{"formula": "ordered Ga0.8Al0.2As0.1P0.3Sb0.6", "sg": "P1", "xc": "PBE+D3", "remark": "doubtful: it includes the strain energy of another functional's geometry", "mixing energy relative to Ga4AlAs2Sb3 and Ga4AlP2Sb3 in the Cm structure [meV/atom]": -1.531}